DFT results

r2SCAN+rVV10//rev-vdW-DF2 gives HCOOH on Ru(0001) with 1.9 chd nm⁻² preadsorbed (1.59 nm² cell, chd: 1,3-cyclohexadiene) (remark: the same calculation in rev-vdW-DF2 missed its lab check on clean surfaces) a surface binding energy of the adsorbate, E_b (negative if bound) of -0.80 eV.

HSE06 predicts that a V_As–H complex near the interface of Al2O3 with In-terminated InAs(001) (2.0 Å into the InAs from interface 1, the upper cation-terminated (001) face of InAs against Al2O3) (remark: one site in one model; includes a wider rearrangement of the stack; the defect moves or rebonds away from this site; its depth differs with its charge; not checked against measurements) has an energy required to remove the H atom to a free neutral atom at fixed defect charge +2 of 1.81 eV, an energy required to remove the H atom to a free neutral atom at fixed defect charge 0 of 1.94 eV, an energy required to remove the H atom to a free neutral atom at fixed defect charge -1 of 1.75 eV, a binding energy with respect to free atomic hydrogen (positive if favorable) for a Fermi level at the InAs valence band edge of 1.42 eV and a binding energy relative to an isolated H atom with the Fermi level at midgap of InAs (positive = bound) of 1.55 eV.

RPBE on r2SCAN geometries gives Cr_i diffusion in titanium monosilicide in No. 62 (axes b < c < a) (remark: not checked against measurements) an activation energy for migration in the [010] direction of 0.85 eV, a 3D migration barrier of 1.27 eV and a transition-state solution energy of Cr, highest saddle, vs. elemental bulk Cr of 4.66 eV.

r2SCAN+rVV10 on rev-vdW-DF2 geometries predicts that an ordered monolayer of C6H6O (R-OH → RO* + H*, R = phenyl, H* on a surface anion) on clean hexagonal La2O3(0001) slab (3.74 molecules per nm², 2 per cell) (remark: not checked against measurements; includes a rearrangement of the surface) has a grafting energy per molecule from the vapour onto the ungrafted surface (favourable when negative) of -2.02 eV.

r²SCAN gives Cr_Hf in ordered Hf0.5Zr0.5O2 in No. 7 (net spin 3 μB at charge -1 and 4 μB at charge -2) (remark: this method missed its lab check) an E(−/2−) - E_VBM of 3.75 eV and an E_CBM - E(−/2−) of 0.71 eV.

r2SCAN+rVV10 predicts that the band of the Ge-Si stretch of SiH2 bonded to Cl and Ge (one mode per cell) at the reacting site after the step SiH3Cl(g) → SiH2Cl* + H* (at neighbouring atoms of two dimers in one row (bare Si and bare Ge)) on clean Si(001)-2×1 (2.4 nm² cell) (remark: the product may have lower forms) has a harmonic normal-mode frequency of 355 cm⁻¹ and a harmonic frequency with H replaced by D of 342 cm⁻¹.

r2SCAN molecular dynamics predicts that a struck Al lattice atom in aluminum fluoride (α-AlF3 structure, bonded to 6 F, 176-atom cell at 0 K, kicked along [0.3 0.7 -1 0.59], 9° from pointing at a bonded neighbour, on a line that passes 0.3 Å from the F atom 1.8 Å ahead) has a peak kinetic energy of any non-PKA atom (11.9 eV recoil) of 6.3 eV, a peak kinetic energy of any non-PKA atom (17.2 eV recoil) of 9.8 eV, a peak kinetic energy of any non-PKA atom (20.6 eV recoil) of 11.9 eV, a peak kinetic energy of any non-PKA atom (24.8 eV recoil) of 14.9 eV, a peak kinetic energy of any non-PKA atom (29.7 eV recoil) of 18.1 eV and a peak kinetic energy of any non-PKA atom (35.7 eV recoil) of 22.4 eV.

DD-PBE0 on HSE06 geometries gives Ag_Zr in monoclinic zirconia in No. 14 (charge 0, spin 1/2, about C1 symmetry, nucleus: O with 3 Zr at 2.08 to 2.18 Å and 1 O at 2.36 Å, 2.36 Å from the atom with the most spin) (remark: a lower, rearranged state exists) an isotropic part of the ¹⁷O hyperfine tensor of -34.0 MHz, an electron–nuclear dipolar coupling constant T for ¹⁷O (A∥ = A_iso + 2T) of -31.2 MHz, a ¹⁷O quadrupole coupling constant of -2.60 MHz and a N↑ − N↓ in the atom's Voronoi cell of 0.188 electrons.

r²SCAN predicts that interfacial diffusion of Ru at the Rh(111)/β-Si3N4(0001) coincidence interface (matched at 25:3 surface cells, rotated by 30°, Si3N4 strained by 2% and 2%) (remark: this method missed its lab check; an idealized interface; not relaxed in its magnetic state) has a segregation energy referenced to the solute's lowest-energy site in bulk Rh (negative values favor segregation) of -0.07 eV.

r2SCAN-D4/SMD//B3LYP-D4 with 12 explicit outer waters gives the binding of C6H4O2²⁻ to [Sn(C6H4O2)(H2O)2] in water to give [Sn(C6H4O2)2]²⁻ and 2 H2O (ligand, in any protonation state: catecholate) (remark: the same calculation in ωB97M-V/SMD missed its lab check; the method's mean absolute error on like measurements is 2.9 log units) a log K for binding at 25 °C of 8.4.

LAK on r2SCAN geometries predicts that an O atom (bonded to 3 In and 1 Zn at 1.91 to 2.46 Å) in amorphous oxide of In and Zn in the atomic ratio 2:1 (defect-free, quenched sample 6) (remark: such values missed their lab check; a learned potential made the glass) has a ¹⁷O NMR quadrupolar coupling parameter C_Q of 3.17 MHz.

r2SCAN+rVV10//rev-vdW-DF2 predicts that the reaction AlH(CH3)2* → Al(CH3)2* + H* on Al-terminated θ-CuAl2(001) precovered with 2.2 dmap per nm² (1.83 nm² cell, dmap: 1-dimethylamino-2-propoxide) (remark: this method puts whole depositions too far uphill; the layer rearranges into a higher form than its reference, and a lower one may exist; the surface itself rearranges) has an energy change of the surface reaction, each species adsorbed on its own of 0.17 eV.

HISS predicts that hydrogen interstitial near the interface between orthorhombic Hf0.5Zr0.5O2(100) and amorphous Al2O3 (1.4 Å into the orthorhombic Hf0.5Zr0.5O2 from interface 1, bonded to 1 O + 1 Zr at charge +1, bonded to 2 Hf + 1 Zr at charge -2) (remark: one site in one model; one charge is only metastable; the same calculation in HSE06 missed its lab check) has an ε(-1/-2) − E_VBM (orthorhombic Hf0.5Zr0.5O2) of 6.70 eV.

HSE06 ΔSCF on r2SCAN geometries predicts that a Zn atom (with a share of the trapped electrons; neighbours O at 1.97, 2.04 and 2.13 Å; nearest metal In at 2.57 Å; 2.4 Å from the defect) at interstitial H (charge -1; as a hydroxyl; nearest metals Zn at 2.4 Å, Zn at 2.4 Å, Zn at 2.4 Å, Ga at 2.6 Å and In at 2.7 Å) in amorphous In-Ga-Zn-O (In:Ga:Zn = 1:3:2) (remark: not checked against measurements; a learned potential made the glass; metals trap two of the electrons, and in HSE06 such forms are almost never as stable as charge +1; includes a lasting rearrangement of the glass; without the cell's charged background, about 0.2 eV higher per unit of positive charge) has a Zn 2p core-level shift (CLS) from the mean Zn binding energy in the pristine film of -0.52 eV.

DD-PBE0 on HSE06 geometries gives the Y_Hf–Y_Hf pair in monoclinic hafnium oxide (charge -1, spin 1/2, about C1 symmetry, nucleus: O with 3 Hf at 2.05 to 2.16 Å, 2.63 Å from the atom with the most spin) (remark: a lower, rearranged state exists) an isotropic part of the ¹⁷O hyperfine tensor of -16.3 MHz, an electron–nuclear dipolar coupling constant T for ¹⁷O (A∥ = A_iso + 2T) of -16.6 MHz, a ¹⁷O quadrupole coupling constant of -1.75 MHz and a N↑ − N↓ in the atom's Voronoi cell of 0.098 electrons.

PBEsol gives the band of the Al-F stretch of F bonded to two Al (mixed with the symmetric Al-F stretch of F bonded to two Al; motion of the slab's own bonds; 20 modes per cell) on fluorinated α-Al2O3(0001), with 15.3 bridging F per nm² (1.4 nm² cell) a ⟨d⟩ of the stretching bonds of 1.766 Å.

LAK on r2SCAN geometries gives an In atom (bonded to 5 O at 2.09 to 2.35 Å) in amorphous oxide of In and Zn in the atomic ratio 1:1 (defect-free, quenched sample 6) (remark: such values missed their lab check, which had only other elements; a learned potential made the glass) a ¹¹⁵In nuclear quadrupole coupling constant (C_Q) of -129 MHz.

r²SCAN predicts that an O atom (bonded to 2 In and 1 Zn; 3.56 Å from the defect) at an O vacancy (charge 0; the missing O was bonded to 3 In; nearest metals In at 2.1 Å, In at 2.2 Å, In at 2.8 Å, In at 3.6 Å and In at 3.6 Å) in amorphous In-Ga-Zn-O (In:Ga:Zn = 10:1:1) (remark: not checked against measurements; a learned potential made the glass; it may ionize in a larger cell; includes a lasting rearrangement of the glass; with the core hole its sign may differ) has an initial-state chemical shift of the O 1s binding energy from its mean in the defect-free film of -0.48 eV and a defect-induced initial-state shift in the O 1s binding energy of the same atom of -0.35 eV.

HSE06 (partly with r2SCAN force constants) + T-matrix and Boltzmann transport predicts that Nb_Ge in α-germanium (charge +1, Nb relaxed off the site, like an interstitial beside a vacancy, no free-carrier scattering, 1e20 defects/cm³, 300 K, relaxation-time approximation) (remark: the same calculation in r2SCAN missed its lab check on dopants that give free carriers; rough, as its electronic state depends on the k-points; the force constants are rough) has a frequency below which phonons carry 50% of the heat of 0.85 THz and a phonon MFP Λ at κ_cum/κ_L = 50% of 1700 nm.

r2SCAN-D4//ωB97X-D3(BJ) gives gaseous Mo(HCOO)CpCl2 (remark: the singlet is spin-contaminated, so the true gap may be twice this) an E(singlet) − E(triplet) of 32.3 kJ/mol.

DD-PBE0 on HSE06 geometries predicts that the Hf_Ge–V_O pair in alpha-quartz germanium dioxide (charge +1, spin 1/2, about C1 symmetry, nucleus: Ge with 4 O at 1.73 to 1.75 Å, 3.19 Å from the atom with the most spin) (remark: this charge is never the stable one) has a ⁷³Ge quadrupolar coupling constant of 9.81 MHz and a N↑ − N↓ in the atom's Voronoi cell of 0.012 electrons.

harmonic transition-state theory on optB88-vdW//rev-vdW-DF2 predicts that the surface step Al(C2H5)3(ads) → Al(C2H5)2(ads) + C2H5(ads) on Al/Ni-terminated NiAl(110) with a preadsorbed acac coverage of 1.2 nm⁻² (1.64 nm² cell, acac: acetylacetonate) (remark: the same calculation in rev-vdW-DF2 missed its lab check on clean surfaces' barriers; may be too fast, as any rise to the separated fragments isn't counted) has a log10 of the forward rate constant in s⁻¹ at 200 °C of 8.5, a log10 of the forward rate constant in s⁻¹ at 300 °C of 9.2, a log10 of the forward rate constant in s⁻¹ at 400 °C of 9.7 and a decadic logarithm of the reactive sticking coefficient at 300 °C in the absence of blocking by the layer of 0.0.

PBEsol predicts that a monolayer of In2Se2Te adopting the α-In2Se3 structure, layer sequence Se–In–Te–In–Se from top to bottom (in a form with sixfold metals and the middle anion off-centre, on the polar form's lattice) (remark: not checked against measurements; rough, as the gap is nearly or fully closed; the gap closes away from the polar form, so it's sensitive to the k-mesh) has a total-energy difference E − E(polar) of -81.42 meV per 5-atom cell.

transition-state theory on r2SCAN+rVV10 gives the reaction Zn-O + H2O → Zn-OH + H-O of one molecule with one Zn-O bond in amorphous ZnSnO3 network (at one 2.01 Å bond picked for a low transition state, with the attacked Zn bonded to 4 O, and the leaving O to 2 Sn and 1 Zn at angles of 98° and 132° to the bond) (remark: not checked against measurements; a learned potential made the glass; other bonds change too; the search is unsure in glasses with a metal; includes a lasting rearrangement of the glass; no tunnelling or back reaction) a log10 of the reaction rate per bond in s⁻¹ at 400 °C, in equilibrium with the gas at 1 bar of 4.7 and a log10 of the reaction rate per bond in s⁻¹ at 900 °C, in equilibrium with the gas at 1 bar of 4.9.

LDA + Landauer transport gives the C54 TiSi2 (131) twin boundary with Mn substituting for Ti (1.37 solute atoms per nm², with a the shortest axis and c the longest) (remark: the same calculation in r2SCAN missed its lab check on pure metals' clean boundaries; what a magnetic solute adds depends strongly on the functional; the functionals differ on the solute's moment; may not be converged; its magnetic state is unsure) an increase in resistance-area product over the clean boundary of 0.010 fΩ m², an ASR (area-specific resistance) of 1.95 fΩ m², a mean electron reflection probability of 54.9 % and a Landauer–Büttiker conductance per unit area of 0.2809 ×10¹⁵ S/m².

r²SCAN gives Ga_Ta in a-Ta75Si25 (mean over sites) (remark: a learned potential made the glass) a Bader charge of Ga of -0.44 e, a QTAIM atomic volume of Ga of 15.6 Å³, a local magnetic moment of Ga of 0 μB and a nearest-neighbour distance from Ga of 2.50 Å.

LAK on r2SCAN geometries gives an O atom (bonded to 3 In at 2.05 to 2.09 Å) in amorphous form of In2O3 (defect-free, quenched sample 6) (remark: such values missed their lab check; a learned potential made the glass) a ¹⁷O NMR quadrupolar coupling parameter C_Q of 4.14 MHz.

RPBE on r2SCAN+rVV10 geometries predicts that WZ Zn0.67Mg0.33O(0001) between B-terminated ZrB2(0001) plates with no voltage across them (8 cation planes thick, ordered alloy with zigzag chains of the rarer cation, AlB2-type ZrB2 strained to fit the film, abrupt single-domain model) (remark: not checked against measurements; carriers spilled into the film in r2SCAN+rVV10, so barriers and fields reflect a pinned band edge, not the interface) has an out-of-plane electric field E_film (negative if opposed to the polarization P) of 11.8 MV/cm.

r2SCAN molecular dynamics gives one impact of a neutral 50 eV Ar atom on α-quartz SiO2(0001) with 9.7 geminal silanols per nm² after 9.7 OH per nm² were exchanged for Cl (incident along the normal, on a line that passes 1.93 Å from Cl 0.7 Å above the top and 0.54 Å from O 1.4 Å below the top, slab at 0 K, depths below the host's highest atom, negative above it) (remark: one trajectory, not a mean) a total kinetic energy of the slab atoms after 0.8 fs of 0.00 eV, a total kinetic energy of the slab atoms after 5 fs of 0.00 eV, a total kinetic energy of the slab atoms after 9.2 fs of 0.00 eV, a total kinetic energy of the slab atoms after 13.4 fs of 0.04 eV, a total kinetic energy of the slab atoms after 17.6 fs of 0.28 eV and a total kinetic energy of the slab atoms after 22 fs of 0.89 eV.

PBEsol ΔSCF on r2SCAN+rVV10 geometries predicts that a C atom (bonded to H and 2 C; C-C 1.38 to 1.41 Å) of intact adsorbed Pt(MeCp)Me3 on bare GaN(10-10) (coverage 1.01 per nm²) (remark: not checked against measurements; partly dissociated, with a bond stretched by over 18%; at best metastable, as a reacted form is lower) has a core-level C 1s binding-energy shift (relative to C bonded to H, 2 C and Pt in gaseous Pt(MeCp)Me3, 1.42, 1.43 and 2.33 Å from its heavy neighbours) of -1.04 eV.

HSE06 ΔSCF on r2SCAN geometries predicts that N on O's site next to Ti on Hf's site in HfSiO4 in I41/amd (charge +1, atom: Ti with 7 O at 1.93 to 2.47 Å and 1 N at 2.16 Å, part of the defect) (remark: such values missed their lab check, which had only other elements) has a Ti 2p core-level binding energy shift relative to substitutional Ti on the Hf site in charge state 0 of -0.31 eV.

PW6B95-D3(BJ)//ωB97X-D3(BJ) predicts that the insertion reaction SiH(CH3)3 + GeH2 → CH3GeH2SiH(CH3)CH3 in the gas phase has a ΔH of reaction at 298 K of -150.4 kJ/mol.